DFT results

crystal & system & method & remark & ΔE for N transfer (film → electrode) [eV] \\
\hline
W(110)/w-Al$_{0.67}$Sc$_{0.33}$N(0001)/W(110) capacitor in short circuit & 8 cation planes thick, ordered alloy with zigzag chains of the rarer cation, bcc W strained to fit the film, abrupt single-domain model, polarized from bottom to top, with one N moved from the film's outermost layer into the electrode at the bottom interface, one per 83 Å², neutral cell & LDA on r2SCAN+rVV10 geometries & not checked against measurements & 1.60 \\